Computed values

- hydroxylated α-cristobalite SiO2(101) with 4.9 single silanols per nm², reaction O-Co(C5H5)* + NH3 → O-Co(NH2)* + CpH (co-reactant's ligand exchange; following O-H* + CoCp2 → O-Co(C5H5)* + CpH; the grafted Co is bonded to one O and one OH of the surface), 1.63 nm² supercell: r²SCAN+rVV10 (remark: the reference surface isn't in its lowest form) length of the new Co-N bond in the product 1.81 Å, length of the new H-O bond in the product 0.97 Å